First-principles data

DFT-PBEsol gives the ZrNbC₂ (11-20) surface in R-3m, rhombohedral (d_slab = 9.6 Å) a mean distance to the nearest neighbour of 2.168 Å, a distance between the film's outermost nuclei of 7.941 Å and a shortest distance between two atoms of 2.065 Å.
DFT-r2SCAN predicts that the Cd₅MgS₅Se (10-10) surface in P31m, trigonal (d_slab = 6.2 Å) has a mean distance to the nearest neighbour of 2.473 Å, a distance between the film's outermost nuclei of 4.452 Å and a shortest distance between two atoms of 2.442 Å.